* IrNbTaZr (F-43m): DFT-r2SCAN electrons per atom (filled shells, Zr 4d) 3.1, band centre from the Fermi level (filled shells, Zr 4d) -2.30 eV, electrons per atom (filled shells, Ta 5d) 3.9, band centre from the Fermi level (filled shells, Ta 5d) -2.21 eV, electrons per atom (filled shells, Nb 4d) 4.5, band centre from the Fermi level (filled shells, Nb 4d) -1.55 eV
* Rh<sub>6</sub>MgSi<sub>4</sub> (P-6m2): DFT-r2SCAN electrons per atom (filled shells, Rh 4d) 8.4, band centre from the Fermi level (filled shells, Rh 4d) -2.94 eV, electrons per atom (filled shells, Si 3p) 2.7, band centre from the Fermi level (filled shells, Si 3p) -4.35 eV
* kagome FeSn (P6/mmm): DFT-r2SCAN electrons per atom (filled shells, Fe 3d) 6.8, band centre from the Fermi level (filled shells, Fe 3d) -2.79 eV, electrons per atom (filled shells, Sn 5s) 1.5, band centre from the Fermi level (filled shells, Sn 5s) -7.93 eV, electrons per atom (filled shells, Sn 5p) 2.8, band centre from the Fermi level (filled shells, Sn 5p) -3.63 eV
* Ga<sub>2</sub>Au<sub>2</sub>MgBa (P-3m1): DFT-r2SCAN electrons per atom (filled shells, Ga 4p) 2.9, band centre from the Fermi level (filled shells, Ga 4p) -2.74 eV